Calculated properties

According to r2SCAN+rVV10, Cs3S4V (I-43m) has an enthalpy of formation of -1.37 eV per atom.
At the derived from perturbation theory for the dielectric response (r2SCAN) level, IO2Ta (Cm) shows a refractive index for light polarised along the slowest principal axis of 2.57 and a maximum principal-axis Born charge Z* for Ta of 9.81 e.